We ran PBEsol on PbAl$_{2}$HfO$_{6}$ (space group P-3m1, No. 164) and found that its computed band-gap energy is 1.14 eV. When the alpha-quartz SiO$_{2}$ (0001) surface (space group P3$_{2}$21, No. 154) (t$_{film}$ = 5.4 Å) is calculated with PBEsol, the average distance from each atom to its closest neighbor is 1.575 Å, the film thickness (nucleus to nucleus) is 4.474 Å and the separation of the closest pair of atoms is 1.520 Å. When the RuNiSi$_{4}$ (101) surface (space group P4/mmm, No. 123) (t$_{film}$ = 9.6 Å) is calculated with PBE, the average distance from each atom to its closest neighbor is 2.350 Å, the film thickness (nucleus to nucleus) is 7.761 Å and the separation of the closest pair of atoms is 2.300 Å. We ran RPBE on YB$_{2}$C$_{2}$ (space group P4/mbm, No. 127) and found that its near-Fermi-level density of states (DOS, window half-width ≈ 0.4 eV) is 0.167 states/eV per atom. When FeCoNi$_{2}$ (space group P4mm, No. 99) is calculated with PET-OMat-S (machine-learned potential), the shear modulus (VRH average) is 72.87 GPa, the Young's modulus E in the Hill approximation is 192.1 GPa, the c$_{11}$ is 323.7 GPa, the c$_{12}$ is 64.82 GPa, the c$_{13}$ is 138.5 GPa and the c$_{33}$ is 253.2 GPa. When Li4MgBi3 (space group I4/mmm) is calculated with r2SCAN (remark: doubtful: the cell and its end members may not have kept one structure), the energy of mixing ΔE$_{mix}$ (reference states: LiBi and LiMg, both in space group P4/mmm) is -38.90 meV/atom. When Na incorporated on the Hf sublattice (Na$_\text{Hf}$) (site 3 of 4) in Hf$_{4}$ZrTi$_{2}$IrSi$_{8}$ (space group Pm, No. 6) (with 25% sodium) is calculated with LDA, the near-Fermi-level density of states (DOS, window half-width ≈ 0.4 eV) is 0.408 states/eV per atom. We ran PBE on LaSbTe (space group P4/nmm, No. 129) (remark: doubtful) and found that its near-Fermi-level density of states (DOS, window half-width ≈ 0.4 eV) is 0.221 states/eV per atom.